First-principles data

- Fm-3m Au(111) deposited on P-3m1 BaMg2Sb2(0001): r2SCAN+rVV10 with HSE06 band edges (remark: this method failed a lab check: a barrier's change between two metals on one substrate) Schottky barrier Φn 0.520 eV, Schottky barrier Φp 0.646 eV